First-principles data

Sn3Se3S (Cmcm) by r2SCAN+rVV10 → volume-normalised absorption cross-section of a small spherical particle in water over 400–700 nm 11 μm²/μm³, volume-normalised absorption cross-section of a small spherical particle in water over 700–1350 nm 8.6 μm²/μm³
La3Ag2In2 (C2/m) by r2SCAN → volume-normalised absorption cross-section of a small spherical particle in water over 400–700 nm 27 μm²/μm³, volume-normalised absorption cross-section of a small spherical particle in water over 700–1350 nm 5.9 μm²/μm³
Sc6C2NS2 (C2/m) by r2SCAN → volume-normalised absorption cross-section of a small spherical particle in water over 400–700 nm 14 μm²/μm³, volume-normalised absorption cross-section of a small spherical particle in water over 700–1350 nm 10 μm²/μm³
PrCuSi (P63/mmc) by r2SCAN → volume-normalised absorption cross-section of a small spherical particle in water over 400–700 nm 19 μm²/μm³, volume-normalised absorption cross-section of a small spherical particle in water over 700–1350 nm 6.7 μm²/μm³
Cu2RhSeS2 (C2/m) by r2SCAN → volume-normalised absorption cross-section of a small spherical particle in water over 400–700 nm 20 μm²/μm³, volume-normalised absorption cross-section of a small spherical particle in water over 700–1350 nm 5.3 μm²/μm³
LaRuSn (Pnma) by r2SCAN → volume-normalised absorption cross-section of a small spherical particle in water over 400–700 nm 13 μm²/μm³, volume-normalised absorption cross-section of a small spherical particle in water over 700–1350 nm 4.7 μm²/μm³
MgZn (Pmma) by r2SCAN → volume-normalised absorption cross-section of a small spherical particle in water over 400–700 nm 6.5 μm²/μm³, volume-normalised absorption cross-section of a small spherical particle in water over 700–1350 nm 1.5 μm²/μm³
Hf2AgGa3 (Cm) by r2SCAN → volume-normalised absorption cross-section of a small spherical particle in water over 400–700 nm 12 μm²/μm³, volume-normalised absorption cross-section of a small spherical particle in water over 700–1350 nm 5.4 μm²/μm³
Nb3GeC (Cmcm) by r2SCAN → volume-normalised absorption cross-section of a small spherical particle in water over 400–700 nm 13 μm²/μm³, volume-normalised absorption cross-section of a small spherical particle in water over 700–1350 nm 3.9 μm²/μm³
YPdIn (P-62m) by r2SCAN → volume-normalised absorption cross-section of a small spherical particle in water over 400–700 nm 17 μm²/μm³, volume-normalised absorption cross-section of a small spherical particle in water over 700–1350 nm 6.6 μm²/μm³
Sn6SbTe3S2 (C2/m) by r2SCAN+rVV10 → volume-normalised absorption cross-section of a small spherical particle in water over 400–700 nm 9.1 μm²/μm³, volume-normalised absorption cross-section of a small spherical particle in water over 700–1350 nm 2.4 μm²/μm³
La4NiB14 (P4/mnc) by r2SCAN → volume-normalised absorption cross-section of a small spherical particle in water over 400–700 nm 18 μm²/μm³, volume-normalised absorption cross-section of a small spherical particle in water over 700–1350 nm 8.0 μm²/μm³
HfPd7Sb2 (I4/mmm) by r2SCAN → volume-normalised absorption cross-section of a small spherical particle in water over 400–700 nm 13 μm²/μm³, volume-normalised absorption cross-section of a small spherical particle in water over 700–1350 nm 4.5 μm²/μm³
IrAgZn6 (Pmm2) by r2SCAN → volume-normalised absorption cross-section of a small spherical particle in water over 400–700 nm 17 μm²/μm³, volume-normalised absorption cross-section of a small spherical particle in water over 700–1350 nm 4.1 μm²/μm³
Hf3Zr3NiSn2 (P-62m) by r2SCAN → volume-normalised absorption cross-section of a small spherical particle in water over 400–700 nm 16 μm²/μm³, volume-normalised absorption cross-section of a small spherical particle in water over 700–1350 nm 5.2 μm²/μm³
SrCaY2Te4 (P2/m) by r2SCAN+rVV10 → volume-normalised absorption cross-section of a small spherical particle in water over 400–700 nm 7.3 μm²/μm³, volume-normalised absorption cross-section of a small spherical particle in water over 700–1350 nm 25 μm²/μm³
K2Po5 (C2/m) by r2SCAN+rVV10 → volume-normalised absorption cross-section of a small spherical particle in water over 400–700 nm 20 μm²/μm³, volume-normalised absorption cross-section of a small spherical particle in water over 700–1350 nm 4.8 μm²/μm³
ScMg2Cu9 (R-3m) by r2SCAN → volume-normalised absorption cross-section of a small spherical particle in water over 400–700 nm 22 μm²/μm³, volume-normalised absorption cross-section of a small spherical particle in water over 700–1350 nm 2.6 μm²/μm³
BaLa5S6 (C2/m) by r2SCAN+rVV10 → volume-normalised absorption cross-section of a small spherical particle in water over 400–700 nm 34 μm²/μm³, volume-normalised absorption cross-section of a small spherical particle in water over 700–1350 nm 24 μm²/μm³
La3ScAl8 (P3m1) by r2SCAN → volume-normalised absorption cross-section of a small spherical particle in water over 400–700 nm 11 μm²/μm³, volume-normalised absorption cross-section of a small spherical particle in water over 700–1350 nm 4.1 μm²/μm³
Fe3Sb (Fm-3m) by r2SCAN → volume-normalised absorption cross-section of a small spherical particle in water over 400–700 nm 16 μm²/μm³, volume-normalised absorption cross-section of a small spherical particle in water over 700–1350 nm 6.2 μm²/μm³
BaHf2N3 (Immm) by r2SCAN → volume-normalised absorption cross-section of a small spherical particle in water over 400–700 nm 12 μm²/μm³, volume-normalised absorption cross-section of a small spherical particle in water over 700–1350 nm 12 μm²/μm³
HfTi3C2As2 (P3m1) by r2SCAN → volume-normalised absorption cross-section of a small spherical particle in water over 400–700 nm 12 μm²/μm³, volume-normalised absorption cross-section of a small spherical particle in water over 700–1350 nm 6.7 μm²/μm³
Sc6Pd5Ge (Immm) by r2SCAN → volume-normalised absorption cross-section of a small spherical particle in water over 400–700 nm 26 μm²/μm³, volume-normalised absorption cross-section of a small spherical particle in water over 700–1350 nm 7.7 μm²/μm³